compound, symmetry, functional, remark, result
NbTaHf2Ge2, Immm, r²SCAN, -, volume 18 Å³/atom
LaScNi2Al4, Amm2, r²SCAN, -, states at the Fermi level 0.62 per eV per atom
AlCl3, C2/m, r²SCAN+rVV10, -, bulk modulus 24 GPa
Cs3CuSn4, Pmmn, r²SCAN, -, "electrons per atom (filled shells, Sn 5p) 2.9; band centre from the valence band top (filled shells, Sn 5p) -1.43 eV"
Y2RuRh, Fm-3m, r²SCAN, -, states at the Fermi level 0.48 per eV per atom
Al2ZnRh4Sc, P4/mmm, r²SCAN, -, elastic constant (C11) 324 GPa; elastic constant (C12) 120 GPa; elastic constant (C13) 129 GPa; elastic constant (C33) 323 GPa; elastic constant (C44) 96.2 GPa; elastic constant (C66) 101 GPa
Ag3VTe4, Pmn21, r²SCAN+rVV10 shifted to the HSE06 gap, -, refractive index at 589 nm (along a) 3.59; refractive index at 589 nm (along b) 4.03; refractive index at 589 nm (along c) 3.32
CuCa2Sr, Cmcm, r²SCAN, -, absorption of a small sphere in water (400 to 700 nm) 63 μm²/μm³; absorption of a small sphere in water (700 to 1350 nm) 6.2 μm²/μm³
AgMgCa, C2/m, r²SCAN, -, states at the Fermi level 0.52 per eV per atom
Rh7La4As6, Im-3m, r²SCAN, -, interband ε2 (0.5 eV) 57; interband ε2 (0.75 eV) 53; interband ε2 (1 eV) 36; interband ε2 (1.25 eV) 20; interband ε2 (1.5 eV) 20; interband ε2 (2 eV) 15
AlMgBO4, Pnma, r²SCAN, -, electron density of states mass 0.47 m_e; effective density of conduction states at 300 K 8.1e+18 per cm³; distance to the next conduction band 1.48 eV; hole mass 3.2 m_e; hole density of states mass 6.5 m_e; effective density of valence states at 300 K 4.2e+20 per cm³
Sc5Ge2Te2, Cmce, r²SCAN, -, bulk modulus 71 GPa
ThCs2At6, Fm-3m, r²SCAN+rVV10, -, mean electron mass 3.00 m_e
AgPdF6, P-1, HSE06, -, calculated least direct gap 2.37 eV
ReNd3O7, Cmcm, r²SCAN shifted to the HSE06 gap, 4f levels left out, calculated onset above band gap 0.13 eV; onset of direct absorption at 10 per μm 2.82 eV; direct absorption at 589 nm 0.63 per μm; efficiency of an ideal solar cell 0.5 μm thick by direct absorption 18.2 %
AgLiNa2Se2, Ibam, r²SCAN, -, distance to the next valence band 0.23 eV